Calculated properties

Formula	Space group	System	Functional	Remark	Result	observed
Pd2TeSeS2	P1	+0.5% biaxial strain in the (001) plane	HSE06	-	theoretical direct band gap 1.406 eV	-
K8NaLi3As4	#44	using the K8NaLi3P4 cell parameters	evGW0@PBEsol	-	theoretical direct band gap 1.088 eV	-
C6H4S4	P-1	-	HSE06+D3(BJ)	doubtful: the cell isn't fully relaxed	theoretical direct band gap 2.671 eV	-
Hf2ZrSnS8	#10	-	evGW0@r2SCAN	-	theoretical direct band gap 1.779 eV	-
Ba2CaS3	#164	-	r²SCAN	-	theoretical direct band gap 2.825 eV	-
orthorhombic AgCNS	Pnnm	+2% uniaxial strain along [001]	HSE06	-	theoretical direct band gap 3.566 eV	-
BaCaO2	#123	-	HSE06	-	theoretical direct band gap 3.527 eV; modulus of rigidity (Hill average) 49.32 GPa; VRH-averaged elastic modulus E 124.8 GPa; elastic constant C11 152.0 GPa; elastic constant C12 57.00 GPa; elastic constant C13 54.53 GPa	-
LiClF6	#148	-	r²SCAN	-	theoretical direct band gap 3.357 eV	-
Cd2Pb2SSe2Te	#38	-	vdW-DF-C09	-	theoretical direct band gap 0.949 eV	-
SnWO5	#5	uniaxial [010] strain of +3%	M06-2X	-	theoretical direct band gap 7.193 eV	-
pyrite-type MgSe2	#205	-	rev-vdW-DF2	-	theoretical direct band gap 1.734 eV	-
C18H12P4	#2	under an applied pressure of 2 GPa	r2SCAN0	-	theoretical direct band gap 1.685 eV	-
CdZnTe2	P-4m2	+2% uniaxial strain along [110]	GLLB-SC	-	theoretical direct band gap 1.379 eV	-
CaIrO3-type MgSiO3	-	-2% (001) biaxial strain	r²SCAN	-	theoretical direct band gap 6.396 eV	unstrained MgSiO3 (enstatite, Pbca): band gap 8.8 eV (300 K, normal-incidence specular reflectance)
Ga2SSeTe	#6	-	N12-SX	-	theoretical direct band gap 1.157 eV	-
LaLuAl2O6	#123	under an applied pressure of 6 GPa	SCAN0	-	theoretical direct band gap 6.326 eV	-
Ba3Al2O6	I4/mmm	-	PBE0	-	theoretical direct band gap 3.778 eV	-
Ag3P11	#8	-1% (100) biaxial strain	PBEsol+D3	-	theoretical direct band gap 1.097 eV	-
C3H12AlN	#160	using the C3H12GaN cell parameters	CAM-B3LYP	-	theoretical direct band gap 9.967 eV	-
Sc2SeO5	#39	-	PBEsol	-	theoretical direct band gap 3.616 eV	-
LaIn2BiTe4	P2/m	-	HSE06	doubtful: the gap is so narrow that the bands may be crossed or inverted	theoretical direct band gap 0.848 eV	-
SrBi2O4	#12	-3% (100) biaxial strain	DSH	-	theoretical direct band gap 4.972 eV	-
C4H6Cl10Ge4	P-1	-	HSE06+D3	-	theoretical direct band gap 5.394 eV; directionally averaged hole effective mass (harmonic mean) 1.964 m_e	-
Y2Ga4ScAlN8	Amm2	-2% uniaxial strain along [001]	HSE06	-	theoretical direct band gap 2.998 eV; median of the optical transition energies 7.657 eV	-
HfWO4	P-421m	-	r²SCAN	doubtful: the gap is so narrow that the bands may be crossed or inverted	theoretical direct band gap 0.108 eV	-
YScRh2Te2	P-4m2	-	SCAN0	-	theoretical direct band gap 1.700 eV	-
Ba4Zr3S10	I4/mmm	-3% uniaxial strain along [110]	HSE06	-	theoretical direct band gap 1.390 eV; E_strain 6.764 meV/atom; uniaxial stress σ (positive in tension) -2.768 GPa	-
LaSc3As4Se4	#6	-	M06	-	theoretical direct band gap 1.658 eV	-
C8H6S2	#14	-	TM	-	theoretical direct band gap 2.679 eV	-
Ga3Al3Sb2PAs3	#8	+3% [100] uniaxial strain, lateral dimensions fixed	PBEsol0	-	theoretical direct band gap 2.221 eV	-
K4CdCl6	#167	+3% (0001) biaxial strain	HSE06	-	theoretical direct band gap 5.506 eV; E_strain 4.380 meV/atom; average in-plane stress (σxx + σyy)/2 (tensile > 0) 0.861 GPa	-
K3Rb3H4Br2	C2	-	PBEsol+D3(BJ)	-	theoretical direct band gap 3.491 eV	-